Computed values

dissociative electron attachment to gas-phase In(SiH3)2 producing In(SiH3)⁻ and SiH3; B2GP-PLYP-D3(BJ)//ωB97X-D3(BJ) (remark: not checked against measurements); thermochemical threshold E_th(0 K) 0.57 eV
gas-phase dissociative electron attachment e⁻ + Mo(NtBu)H2 → MoH2⁻ + NtBu; B2GP-PLYP-D3(BJ)//ωB97X-D3(BJ) (remark: not checked against measurements); thermochemical threshold E_th(0 K) 3.87 eV
gas-phase dissociative ionization e⁻ + AlCl3(NHMe2) → AlCl3 + HNMe2⁺ + 2 e⁻; ωB97M-V//ωB97X-D3(BJ) (remark: not checked against measurements); thermochemical threshold E_th(0 K) 10.05 eV
gas-phase dissociative ionization e⁻ + pyrrolidine → NC4H8 + H⁺ + 2 e⁻; r²SCAN-D4//ωB97X-D3(BJ); thermochemical threshold E_th(0 K) 17.18 eV